Simulation summary

- clean Ir(111) surface, surface Ir atom (bonded to 2 H and 9 Ir; 0.1 Å above the adsorbate-free surface's top heavy atom) beside reacted H2 (split into 2 × H (on Ir)), coverage 0.98 per nm²: PBEsol ΔSCF on r2SCAN+rVV10 geometries (remark: other products may be lower) core-level Ir 4f7/2 binding energy (from the Fermi level, calibrated to one measured line) 60.35 eV, core-level Ir 4f7/2 binding-energy shift (relative to the substrate's own line) -0.45 eV